Simulation summary

- SiCl<sub>2</sub>OCH<sub>3</sub>(ads) → CH<sub>3</sub>O(ads) + SiCl<sub>2</sub>(ads) on ZrSi<sub>2</sub>(021) (Si termination, axis order c < a < b): RPBE//rev-vdW-DF2 (remark: not checked against measurements) energy of reaction with all species adsorbed separately -0.22 eV